First-principles data

Q: What does PBEsol give for ordered In0.25Ga0.5Al0.25P (11-20) (space group P3m1, No. 156) (9.8 Å thick film)?
A: The ionization energy is 5.46 eV.

Q: What does r²SCAN+rVV10 give for the point defect Zn_{Ni} in AlNiPdRh (space group F-43m, No. 216) (substitution level 1/8) (remark: doubtful)?
A: The net spin moment of the cell is 7.037 μB.

Task: estimate the HSE06 result for Sn2Ag3Cu3Sb2 (space group Pm, No. 6).
Answer: formation energy 0.08 eV/atom

Q: What does LDA give for the point defect Te_{Se} in Zn3BeSe4 (space group P-43m, No. 215) (substitution level 1/16) (remark: doubtful: it includes the strain energy of another functional's geometry)?
A: The substitution energy is 0.80 eV.